Computed values

## monoclinic Ga₂O₃, Ga-site Cd, charge +1, spin 1, on the Ga site with 6 O at a mean 2.00 Å, about Cs symmetry, nucleus: O with 2 Ga at 1.83 Å and 1 Cd at 2.06 Å, 3.14 Å from the atom with the most spin
r²SCAN on HSE06 geometries results
remark: in a test radical the isotropic part was over 25% off the all-electron value
isotropic ¹⁷O hyperfine coupling a: -24.4 MHz
axial ¹⁷O hyperfine coupling b (A∥ = a + 2b): -13.0 MHz

## zircon-type HfSiO₄, complex of Hf-site Ti and Si-site Al, charge +1, spin 1, about C1 symmetry, nucleus: O with 1 Si at 1.65 Å, 1 Hf at 2.18 Å and 1 Ti at 2.29 Å, 4.03 Å from the atom with the most spin
DD-PBE0 on HSE06 geometries results
isotropic ¹⁷O hyperfine coupling a: -33.7 MHz
axial ¹⁷O hyperfine coupling b (A∥ = a + 2b): -26.5 MHz
net spin on the atom (in its Voronoi cell): 0.319 electrons